1. La$_2$HfSe$_5$ (Pnma, #62): r2SCAN with spin–orbit coupling valence-band spin-splitting energy 0.00 meV, spin-splitting parameter α of the valence band 0.00 eV Å, spin splitting of the conduction band 0.00 meV, coefficient α of the linear-in-k spin splitting in the conduction band 0.00 eV Å
2. Sr6IrZn (C2/m): r2SCAN+rVV10 single-crystal elastic constant C11 33.7 GPa, single-crystal elastic constant C12 7.7 GPa, single-crystal elastic constant C13 13.3 GPa, single-crystal elastic constant C22 23.5 GPa, single-crystal elastic constant C23 8.3 GPa, single-crystal elastic constant C33 28.8 GPa